First-principles data

compound & space group & case & theory & result \\
\hline
VAg2 & C2/m & - & PBEsol & near-Fermi-level density of states (DOS, window half-width ≈ 0.4 eV) 0.684 states/eV per atom \\
ScAgSnS4 & Imma & - & HISS & calculated VBM–CBM gap 1.45 eV \\
La5InSe4 & I4/m & -1% uniaxial strain along [110] & r2SCAN & cell volume per atom 29.8 Å³ per atom \\
Ti2ZnGa & P4/mmm & +3.6% biaxial strain in the (001) plane & rSCAN & near-Fermi-level density of states (DOS, window half-width ≈ 0.2 eV) 0.788 states/eV per atom; average electron speed at the Fermi level 2.573 10⁵ m/s; strain energy Es 11.90 meV/atom; average in-plane stress (tensile positive) 3.465 GPa \\
Pb3F4Br2 & P-3m1 & - & SevenNet-l3i5 (machine-learned potential) & enthalpy of formation -1.95 eV per atom \\
CuMg3O4 & R-3m & - & vdW-DF-C09 & net magnetization 0.12 μB/atom \\
Ba2GaAgO4 & P4/mmm & - & SevenNet-0 (machine-learned potential) & elastic stiffness coefficient c44 16.31 GPa; νH 0.322; vL (polycrystal) 4.179 km s⁻¹; polycrystalline transverse sound velocity 2.143 km s⁻¹; Debye temperature from elastic constants 276.4 K \\
Zn7CuO8 & P4/mmm & - & r2SCAN & density 6.972 g/cm^3; nearest-neighbor distance averaged over all atoms 2.109 angstrom; cell length a 4.274 angstrom; length of lattice vector c 8.466 angstrom; average nearest-neighbor distance at the 6-coordinate Zn site 2.131 angstrom \\